DFT results

Q: What does TASK give for CrB-type VB (Cmcm) (remark: not checked against measurements)?
A: The Sharvin conductance per unit area through the (001) plane is 0.603 ×10¹⁵ S/m², the Sharvin conductance per unit area through the (100) plane is 0.469 ×10¹⁵ S/m², the Sharvin conductance per unit area through the (010) plane is 0.594 ×10¹⁵ S/m², the Sharvin conductance per unit area through the (110) plane is 0.487 ×10¹⁵ S/m², the Sharvin conductance per unit area through the (101) plane is 0.533 ×10¹⁵ S/m² and the Sharvin conductance per unit area through the (011) plane is 0.604 ×10¹⁵ S/m².

Q: What does r2SCAN give for an SnS-type monolayer of GeS (at -2% strain along the zigzag axis with the other axis held, in a form with the polar displacement turned along the zigzag axis, on the polar form's lattice) (remark: not checked against measurements)?
A: The E − E_polar is 1015.19 meV per 4-atom cell.